Computed values

Q: What does r²SCAN give for a neutral O self-interstitial (O$_{\mathrm{i}}$) in Ca$_6$GeO$_8$ (Fm-3m) (30 atoms per supercell)?
A: The calculated widest gap near the Fermi level is 3.280 eV and the calculated gap between filled and empty levels is 3.280 eV.

Q: What does OFR2 give for a neutral Se vacancy in Hf2ZrS4Se2 (P-3m1) (36-atom cell) (remark: doubtful: the moment doesn't fit the electron count, so bands are partly filled on this k-mesh)?
A: The net spin moment of the cell is 1.785 μB and the largest spin moment on one atom is 0.250 μB.

Q: What does r²SCAN give for Rh$_2$CoNb$_3$ (C2/m)?
A: The mean distance from Rh to its 12 nearest neighbours is 2.780 Å and the mean distance from Co to its 12 nearest neighbours is 2.767 Å.

Task: estimate the PET-OMat-S (machine-learned potential) result for MoHfO$_4$ (I4$_1$/amd).
Answer: bulk modulus 258 GPa

Task: estimate the HSE result for Se substituting for Te (5-fold site) in a sheet of InSbTe2 (1 in 16) (remark: doubtful: it includes the strain energy of another functional's geometry).
Answer: substitution energy -0.3 eV

Task: estimate the r²SCAN+D3(BJ)-ATM+SOC result for AlZnY$_2$(1 1 0) (Fm-3m) (10.0 Å thick).
Answer: work function 3.6 eV

Task: estimate the r²SCAN result for Al$_5$Ni$_4$Ti(1 0 1) (P4/mmm) (11.2 Å thick).
Answer: density of states within about 0.2 eV of the Fermi level 0.610 states/eV per atom

Q: What does r²SCAN give for the neutral Se vacancy (Vac$_{\mathrm{Se}}$) (next to 2 Mo and 1 Pt) in a sheet of MoVPtSe$_6$ (27 atoms per supercell) (remark: doubtful)?
A: The work function is 5.4 eV.